PBE+D3(BJ) predicts that monoclinic ordered W0.5Mo0.5CO in Cm (+2% strain along [010], no Poisson relaxation) has a density of states N(E) averaged over approximately EF ± 0.2 eV of 0.331 states/eV per atom, an E_strain of 5.662 meV per atom and a uniaxial stress (tension positive) of 8.568 GPa.
DFT-PBEsol predicts that rhombohedral PbGe2C in R3m ((11-20) plane strained biaxially by +0.8%) has a density of states N(E) averaged over approximately EF ± 0.2 eV of 0.123 states/eV per atom, an E_strain of 1.182 meV per atom and a mean in-plane stress (negative in compression) of 1.202 GPa.